With r2SCAN, we obtain for an O atom (bonded to 4 Zn; 3.01 Å from the defect) at an O vacancy holding one H (charge -1; as H on metal; the missing O was bonded to 2 In and 2 Zn; nearest metals Zn at 1.9 Å, In at 1.9 Å, Zn at 2.4 Å, In at 2.6 Å and Zn at 3.0 Å) in a-In-Zn-O (cation ratio In:Zn = 1:2) (remark: not checked against measurements; a learned potential made the glass; it may ionize in a larger cell; metals trap two of the electrons, and in HSE06 such forms are almost never as stable as charge +1; without the cell's charged background, about 0.2 eV higher per unit of positive charge; with the core hole its sign may differ) an initial-state ΔBE(O 1s) vs. the O mean in the defect-free film of 0.22 eV and an initial-state O 1s core-level binding energy shift relative to the same atom in the defect-free structure of -0.04 eV.
Calculations on an O atom (bonded to 2 In and 1 Zn; 2.70 Å from the defect) at interstitial H (charge +1; as a hydroxyl; nearest metals Zn at 2.4 Å, In at 2.6 Å, In at 2.7 Å, In at 3.0 Å and In at 3.1 Å) in a-In-Zn-O (cation ratio In:Zn = 5:1) with r2SCAN (remark: not checked against measurements; a learned potential made the glass; without the cell's charged background, about 0.2 eV higher per unit of positive charge; with the core hole its sign may differ) yield an initial-state ΔBE(O 1s) vs. the O mean in the defect-free film of -0.79 eV and an initial-state O 1s core-level binding energy shift relative to the same atom in the defect-free structure of -0.03 eV.